When an O vacancy with added H near the interface of SiO2 on relaxed Si0.5Ge0.5(001) (0.0 Å into the amorphous SiO2 from interface 1) is calculated with hybrid DFT (HSE06) (remark: one site in one model), the net spin moment of the cell at charge 0 is 1 μ_B, the d_min of the H atom (bond to Si, q = 0) is 1.493 angstrom, the net atomic charge on the H atom from IAO population analysis, charge state 0 is -0.11 e and the highest Hirshfeld atomic spin density, on Ge, q = 0 is 0.43 μ_B.
When V_O near an interface of Hf0.5Zr0.5O2/SiO2/Si(001) (1.6 Å into the amorphous SiO2 from interface 2, the first interface of SiO2 with Hf0.5Zr0.5O2, at a site bonded to 2 Si) is calculated with hybrid DFT (HSE06) (remark: one site in one model), the net spin moment of the cell at charge 0 is 0.00 μ_B and the shortest Si–Si internuclear distance across the vacancy with defect charge q = 0 is 2.38 angstrom.
When the C_Se/V_Se complex (vacancy on the opposite side of the layer) in free-standing monolayer 2H-MoSe2 is calculated with hybrid DFT (HSE06) (remark: such sites, shapes and spins missed their lab check), the μ_spin, net, at charge +1 is 1 μ_B, the dNN(C–Mo), q = +1 is 1.91 angstrom, the C Bader charge, charge state +1 is -1.24 e, the μ_spin, net, at charge 0 is 0.0 μ_B, the dNN(C–Mo), q = 0 is 1.95 angstrom and the C Bader charge, charge state 0 is -1.21 e.
When C on Si's site near the interface of SiO2 on 4H-SiC(11-20) (0.9 Å into the 4H-SiC from interface 1, at a site bonded to 3 C + 1 O) is calculated with hybrid DFT (HSE06) (remark: one site in one model), the net spin moment of the cell at charge -1 is 1 μ_B, the minimum bond length at the C atom (C–C bond), charge state -1 is 1.541 angstrom, the net atomic charge on the C atom from IAO population analysis, charge state -1 is 0.00 e and the highest Hirshfeld atomic spin density, on C, q = -1 is 0.47 μ_B.